Simulation summary

## In2Ga4P3As3 (space group P3m1)
DFT (PBEsol) results
compression modulus: 69 GPa